Q: What does r2SCAN give for amorphous 52.3Ta$_{2}$O$_{5}$–27.9Al$_{2}$O$_{3}$–19.8TiO$_{2}$ (mol%) (remark: a learned potential made the glass)?
A: The static k value is 14.7.

Q: What does r2SCAN give for amorphous 85.7SiO$_{2}$–14.3La$_{2}$O$_{3}$ (mol%) (remark: a learned potential made the glass)?
A: The static k value is 8.17.

Task: estimate the r2SCAN result for amorphous 34.2Al$_{2}$O$_{3}$–52.3SiO$_{2}$–13.4ZrO$_{2}$ (mol%) (remark: a learned potential made the glass).
Answer: static k value 7.45

Task: estimate the r2SCAN result for amorphous 45.2TiO$_{2}$–41.8GeO$_{2}$–13La$_{2}$O$_{3}$ (mol%) (remark: a learned potential made the glass).
Answer: static k value 19.0

Q: What does r2SCAN give for amorphous 58.8ZnO–13Ga$_{2}$O$_{3}$–14.7SiO$_{2}$–13.6SnO$_{2}$ (mol%) (remark: a learned potential made the glass)?
A: The static k value is 11.6.

Q: What does r2SCAN give for amorphous Si46Se54 (remark: a learned potential made the glass)?
A: The static k value is 7.50.

Task: estimate the r2SCAN result for a-Si$_{0.66}$Ca$_{0.34}$O$_{1.27}$N$_{0.26}$ (remark: a learned potential made the glass).
Answer: static k value 8.54

Q: What does r2SCAN give for amorphous 53.8Ta$_{2}$O$_{5}$–26.2BaO–20GeO$_{2}$ (mol%) (remark: a learned potential made the glass)?
A: The static k value is 16.3.

Q: What does r2SCAN give for amorphous Ge30Sb16Se54 (remark: a learned potential made the glass)?
A: The static k value is 19.3.

Q: What does r2SCAN give for a-Ge$_{32}$As$_{12}$Se$_{28}$Te$_{28}$ (remark: a learned potential made the glass)?
A: The static k value is 15.0.

Q: What does r2SCAN give for amorphous Si78Al22 oxynitride with 12% N (remark: a learned potential made the glass)?
A: The static k value is 5.02.

Task: estimate the r2SCAN result for a-Hf$_{0.62}$Si$_{0.25}$Zr$_{0.13}$O$_{0.858}$N$_{0.761}$ (remark: a learned potential made the glass).
Answer: static k value 19.3

Task: estimate the r2SCAN result for amorphous 50Ga$_{2}$O$_{3}$–50In$_{2}$O$_{3}$ (mol%) (remark: a learned potential made the glass).
Answer: static k value 14.0

Task: estimate the r2SCAN result for a-Si$_{0.62}$Ca$_{0.38}$O$_{1.219}$N$_{0.268}$ (remark: a learned potential made the glass).
Answer: static k value 9.25

Q: What does r2SCAN give for amorphous 44.2Y$_{2}$O$_{3}$–22.5Ta$_{2}$O$_{5}$–23.3HfO$_{2}$–10SrO (mol%) (remark: a learned potential made the glass)?
A: The static k value is 19.8.

Task: estimate the r2SCAN result for amorphous 52.8SnO$_{2}$–22.8ZnO–20.7WO$_{3}$–3.6Ga$_{2}$O$_{3}$ (mol%) (remark: a learned potential made the glass).
Answer: static k value 14.0

Task: estimate the r2SCAN result for amorphous 62.3TiO$_{2}$–14.4Nb$_{2}$O$_{5}$–18GeO$_{2}$–5.4Ta$_{2}$O$_{5}$ (mol%) (remark: a learned potential made the glass).
Answer: static k value 23.6

Task: estimate the r2SCAN result for amorphous In38Sn24Al21Si17 oxide (remark: a learned potential made the glass).
Answer: static k value 11.2

Task: estimate the r2SCAN result for a-Ge$_{32}$As$_{13}$Te$_{55}$ (remark: a learned potential made the glass).
Answer: static k value 23.1

Task: estimate the r2SCAN result for amorphous Sn39In34W15Zr12 oxide (remark: a learned potential made the glass).
Answer: static k value 15.9

Q: What does r2SCAN give for amorphous Ge21S61Te18 (remark: a learned potential made the glass)?
A: The static k value is 8.66.

Q: What does r2SCAN give for a-B$_{52}$H$_{33}$Si$_{15}$ (mass density 1.622 g cm⁻³) (remark: a learned potential made the glass)?
A: The static k value is 8.62.

Task: estimate the r2SCAN result for amorphous 20.5Al$_{2}$O$_{3}$–39.8HfO$_{2}$–39.8TiO$_{2}$ (mol%) (remark: a learned potential made the glass).
Answer: static k value 18.7

Q: What does r2SCAN give for amorphous 65.8SnO$_{2}$–14.6Ga$_{2}$O$_{3}$–12In$_{2}$O$_{3}$–7.6ZrO$_{2}$ (mol%) (remark: a learned potential made the glass)?
A: The static k value is 13.9.